DFT results

## MgZn3Se4 (space group P-43m), Be on Zn's site, an ordered alloy
r2SCAN with HSE06 band edges results
single stable charge state of the dopant: 0.00 e

## amorphous Ga-Zn oxide (Ga:Zn = 2:1), Zn atom (bonded to 4 O; 3.96 Å from the defect) at an O vacancy (charge +2; the missing O was bonded to 2 Ga and 1 Zn; nearest metals Zn at 2.2 Å, Ga at 2.7 Å, Ga at 3.3 Å, Ga at 3.5 Å and Zn at 3.5 Å)
LAK on r2SCAN geometries results
remark: such values missed their lab check; a learned potential made the glass; the sign means little, as η is near 1
⁶⁷Zn quadrupole coupling constant (C_Q): 29.7 MHz

## interstitial O near the interface of Al2O3 on Ga-terminated GaAs(001), 0.5 Å into the GaAs from interface 2, the lower cation-terminated (001) face of GaAs against Al2O3, bonded to 1 As + 1 Ga at charge 0, bonded to 1 Al + 2 Ga at charge -2
TASK results
remark: one site in one model; one charge is only metastable; its depth differs with its charge; the same calculation in HSE06 missed its lab check
thermodynamic charge-state transition energy (0/-1) from the valence band top of GaAs: 1.87 eV

## reaction Pt(CH3)(Cp)* → Pt(CH3)* + (Cp)* on Pt(111)
harmonic transition-state theory on rev-vdW-DF2 results
remark: this method missed its lab check on barriers; the saddle has no imaginary mode on a rigid slab
log10 of the reverse rate coefficient in s⁻¹ per surface site at 300 °C, for unit coverages of the reacting species: 8.0

## SiTi (space group Pnma, no. 62), Si lattice sites left vacant at random, 6% Si-site defects, equivalent to 3.1 in every 100 lattice sites, spins initialized ferromagnetically
r2SCAN on PBEsol geometries results
remark: this functional tends to overestimate metals' moments; relaxed without spin
magnetic moment magnitude averaged over atoms: 0.03 Bohr magnetons
maximum absolute atomic magnetic moment: 0.65 Bohr magnetons

## one adsorbed Zr atom on the bare (100) surface of TaC
transition-state theory on RPBE with r2SCAN+rVV10's prefactor results
remark: the same calculation in r2SCAN+rVV10 missed its lab check on barriers; only a scale, as the barrier is under 3 kT
Γ_hop per path in the easiest direction at 250 °C: 1.1e+11 s⁻¹
Γ_hop per path in the easiest direction at 400 °C: 1.8e+11 s⁻¹

## decomposition of surface-bound CHNH2 to surface-bound NH2 and CH on aluminum-terminated Ni2Al3(10-11)
harmonic transition-state theory on r2SCAN+rVV10//rev-vdW-DF2 results
remark: the same calculation in rev-vdW-DF2 missed its lab check on barriers
log10(k_1/s⁻¹), forward step, T = 200 °C: 6.0
log10(k_1/s⁻¹), forward step, T = 300 °C: 7.3
log10(k_1/s⁻¹), forward step, T = 400 °C: 8.3
log10 of the reverse rate coefficient in s⁻¹ per surface site at 300 °C, for unit coverages of the reacting species: -14.5

## GeSe2 in non-crystalline form, reaction Ge-Se + HCl → Ge-Cl + H-Se of one molecule with one Ge-Se bond, attack on the Ge of an GeSe3 unit at one 2.5 Å bond chosen for a low saddle point, leaving Se shared by 2 Ge with a bridging angle of 93°
PBE0-D3(BJ) on r2SCAN+rVV10 geometries results
remark: the same calculation in r2SCAN+rVV10 missed its lab check on reaction energies; a learned potential made the glass
ΔE_r with respect to the isolated gas molecule and the empty glass host (exothermic if < 0): -0.14 eV

## CoH(PF3)4/CoSi(100) adsorption system (Co/Si-terminated, 20.5 Co/nm² preadsorbed), slab cell with a surface area of 1.56 nm²
rev-vdW-DF2 results
remark: it may split as it lands
Bader charge on the adsorbate (net): -0.70 e
ΔWF on adsorption: 0.14 eV
highest harmonic vibrational frequency of the adsorbate: 1278 1/cm

## gas-phase addition MoO2Cl2 + SiH3N(CH3)2 → MoO(N(CH3)2)(SiH3O)Cl2
transition-state theory with Eckart tunneling on r2SCAN-D4//ωB97X-D3(BJ) results
remark: not checked against measurements; may be far slower at low pressure
log10(k_∞/cm³ molecule⁻¹ s⁻¹) at 100 °C: -17.8
log10(k_∞/cm³ molecule⁻¹ s⁻¹) at 200 °C: -17.5
log10(k_∞/cm³ molecule⁻¹ s⁻¹) at 300 °C: -17.3
log10(k_∞/cm³ molecule⁻¹ s⁻¹) at 400 °C: -17.1

## am-Ga2O3, O atom (bonded to 3 Ga; 2.46 Å from the defect) at an O vacancy holding one H (charge -1; as H on metal; the missing O was bonded to 3 Ga; nearest metals Ga at 1.4 Å, Ga at 1.7 Å, Ga at 2.1 Å, Ga at 3.1 Å and Ga at 3.5 Å)
HSE06 on r2SCAN geometries results
remark: such values missed their lab check; a learned potential made the glass; metals trap two of the electrons
nuclear quadrupole coupling constant C_Q of ¹⁷O: 4.95 MHz

## o-HfO2 (space group Pca21, no. 29), pair made of N substituting for O and H at an interstitial site, charge state +1, total spin 1/2, O site with CN = 3 (avg. O–Hf 2.10 Å), point group ≈ C1
HSE06 results
remark: this charge is never the stable one; the electron may be partly the host's own
total net spin on hydrogen atoms: 0.03 electrons
total net spin on hafnium atoms: 0.01 electrons
total net spin on nitrogen atoms: 0.63 electrons
total net spin on oxygen atoms: 0.33 electrons

## antipolar orthorhombic (Pbca) HfO2 with Sc on 6.25% of the cation sites and V on 6.25% of the cation sites, stress-free, one quasi-random Hf28Sc2V2O64 cell
r2SCAN+rVV10 results
cell volume divided by the number of cation sites: 32.41 Å³

## H2 on the (100) surface of iridium
detailed balance with unit sticking on optB88-vdW//rev-vdW-DF2 results
remark: the same calculation in rev-vdW-DF2 missed its lab check on binding energies; some starts fell apart, so it may be short-lived
log10 k_des (s⁻¹) at 200 °C: 11.5
log10 k_des (s⁻¹) at 300 °C: 11.5
log10 k_des (s⁻¹) at 400 °C: 11.5

## Si(100)-(2×1):Cl with one Cl on each dimer atom, etch step Cl(g) → Cl (on its neighbour Si), with none of the surface's bonds parted (the first reaction of Cl• near the Si-Si back bond of (*Si)2(*SiCl)SiCl; doped with As; As in place of a subsurface Si, two bonds from the site), 1.18 nm² slab cell
r2SCAN+rVV10 results
remark: the product is barely a minimum; without the halogen atom's spin-orbit coupling
ZPE(product) − ZPE(separated reactants): 0.02 eV

## gaseous Cr(CO)5(NCMe), name: (acetonitrile)pentacarbonylchromium
ωB97M-V//ωB97X-D3(BJ) results
C 2p character of the excess-electron orbital in the fragmented anion: 40 %
Cr 3d character of the excess-electron orbital in the fragmented anion: 30 %
O 2p character of the excess-electron orbital in the fragmented anion: 19 %
contribution from outside the free atoms' occupied shells to the added electron's orbital in the fragmented anion: 5 %
r_rms of the excess-electron orbital (fragmented anion): 2.0 angstrom